Computed values

Compound & Case & Theory & Remark & Result \\
\hline
Mo(OH)F$_{4}$* + H* -> MoF$_{4}$* + H$_{2}$O* on Mo (110) & - & rev-vdW-DF2 & this method puts whole depositions too far uphill & reaction energy (each species adsorbed separately) 0.91 eV \\
reaction HCl* → Cl* + H* on Si-terminated CoSi2(111) precovered with 8.1 Cl per nm² & 1.12 nm² cell & RPBE//rev-vdW-DF2 & not checked against measurements; the surface itself rearranges & reaction energy (each species adsorbed separately) 1.31 eV \\
reaction Ni(CH3N(CH3)CH2CHN(CH3)CH3)Cl2* → NiCl2* + CH3N(CH3)CH2CHN(CH3)CH3* on Ni-terminated δ-Ni2Si(100) (axes b < a < c) & - & rev-vdW-DF2 & this method puts whole depositions too far uphill & reaction energy (each species adsorbed separately) -0.41 eV \\
cleavage of hydrogen from surface-bound CH$_{2}$C, with CHC and H both staying adsorbed, on Mo$_{3}$Si(110) terminated by silicon & - & RPBE//rev-vdW-DF2 & not checked against measurements & reaction energy (each species adsorbed separately) 0.81 eV \\
clean W(110) & reaction CH3S* → CH3* + S* at a full inhibitor layer of methanethiol (bound by MeSH → CH3S* + ½ H2; 8.1 per nm²), 1.48 nm² cell & RPBE//r2SCAN+rVV10 & r2SCAN+rVV10 missed its lab check on layers' densities and losses; other bonds change too; the products may lie far above their lowest places & reaction energy (to the adsorbed products) 0.50 eV \\
MoO$_{2}$Cl$_{2}$_ads → MoO$_{2}$Cl_ads + Cl_ads on silicon-terminated tetragonal MoSi$_{2}$(112) & - & r2SCAN+rVV10//rev-vdW-DF2 & this method puts whole depositions too far uphill; the surface itself rearranges & reaction energy (each species adsorbed separately) -1.29 eV \\
CCHCHCCCHO* + O* -> CCHCHCCCO* + OH* on Ir (211) & - & RPBE//rev-vdW-DF2 & not checked against measurements & reaction energy (each species adsorbed separately) -0.04 eV \\
amorphous Si3N4 with 4.3 NH2 and 4.3 NH per nm² & reaction N-H* + SiHCl3 → N-SiCl3* + H2, 1.16 nm² cell & r2SCAN+rVV10 & not checked against measurements; its edge-sharing tetrahedra may be unusually reactive; one patch of a glass that a learned potential made; other bonds change too; the slab has a lower form & reaction energy (from the separated reactants to the adsorbed products) -1.10 eV; reaction energy (from the separated reactants to the separated products) -1.01 eV; desorption energy of the gaseous product 0.09 eV \\